Calculated properties

compound & symmetry & case & functional & result \\
\hline
Zr5AsPTe4 & R3m & +2% biaxial strain in the (0001) plane, other dimensions held & PBE+D3(BJ) & mean distance to the nearest neighbour 2.766 Å; shortest distance from Zr to its first shell of neighbours 2.599 Å; longest distance from Zr to its first shell of neighbours 2.984 Å \\
ordered Hf$_{0.5}$Zr$_{0.5}$SSe & - & atomically thin sheet, under an in-plane biaxial strain of +2% & GGA-PBEsol & mean distance to the nearest neighbour 2.586 Å; height between the outermost atoms 3.144 Å; shortest distance from Zr to its first shell of neighbours 2.550 Å; longest distance from Zr to its first shell of neighbours 2.700 Å \\
Sr2NbAgO6 & Fm-3m & on the lattice of Sr2NbCuO6 & GGA-PBE & mean distance to the nearest neighbour 2.117 Å; mean distance from the Ag site to its 6 nearest neighbours 2.048 Å \\
RhCo$_3$Ni$_4$Al$_8$ & P4/mmm & applied [110]–[001] shear of +2.25% & LDA & mean distance to the nearest neighbour 2.421 Å; shortest distance from Rh to its first shell of neighbours 2.513 Å; longest distance from Rh to its first shell of neighbours 2.983 Å \\